formula  symmetry  functional  result
Cd1 Cu4 O8 Zn1  F-43m  r²SCAN  crystal density 6.170 g cm⁻³; average nearest-neighbor distance 1.988 Å; a-axis length 8.448 Å; mean bond length at the Zn site for 4-fold coordination 1.993 Å; mean bond length at the Cd site for 4-fold coordination 2.099 Å
F2 Li5 Na1 Te2  I4/mmm  GGA-PBEsol  crystal density 3.744 g cm⁻³; average nearest-neighbor distance 2.285 Å; a-axis length 6.037 Å; c-axis length 8.540 Å; mean bond length at the Na site for 2-fold coordination 2.276 Å; mean bond length at the Li site for 2-fold coordination 2.110 Å
Ac1 Bi1 Cs1 K1 Te4  P2/m  r²SCAN  crystal density 5.434 g cm⁻³; average nearest-neighbor distance 3.372 Å; a-axis length 8.249 Å; lattice parameter b 4.760 Å; c-axis length 9.131 Å; conventional unit cell angle β 107.6 deg
Hf1 Se3 Te1 V1  Pm  r²SCAN+D3(BJ)  crystal density 6.809 g cm⁻³; average nearest-neighbor distance 2.592 Å; a-axis length 6.301 Å; lattice parameter b 3.628 Å; c-axis length 12.67 Å; conventional unit cell angle β 90.08 deg